{"compound": "Zr4WCr", "space_group": "P4/mmm, tetragonal", "system": "in the unit cell of Ta4WCr", "method": "DFT (r2SCAN)", "remark": "without LO-TO splitting", "ω_max(Γ) [cm⁻¹]": 247}
{"compound": "ZrNi2P2", "space_group": "I4/mmm, tetragonal", "method": "hybrid DFT (HSE06)", "DOS near EF (about ±0.2 eV) [states/eV per atom]": 0.193}